Computed values

Calculations on Ag5BrI4 (I4/mmm) (on the lattice of Na5BrI4) with DFT-PBEsol (remark: without LO-TO splitting) yield a highest phonon wavenumber at q = 0 (without LO–TO splitting) of 133 cm⁻¹.
With DFT (r2SCAN), we obtain for Al3Ga3B2As8 (R3m) an average electron effective mass of 0.25 m_0.